Crystal & Space group & Method & E_f [eV atom⁻¹] & experimental value \\
\hline
3R-MoS2 & R3m & PBE+D3(BJ) & -1.0 & MoS2 (P63/mmc): formation enthalpy -275 kJ/mol (298 K) \\
WC-type TaC & P-6m2 & DFT-PBEsol & -0.2 & TaC (cubic, Fm-3m): formation enthalpy -142.7 kJ/mol (298 K) \\